Calculated properties

orthorhombic LiGaSSe [I212121], -1% isotropic strain within the (010) plane
functional: DFT-HSE06
remark: without LO-TO splitting
ω_max(Γ): 363 cm^-1

rhombohedral La2NiTe [R-3m]
functional: DFT-HSE06
formation energy per atom: -0.98 eV atom⁻¹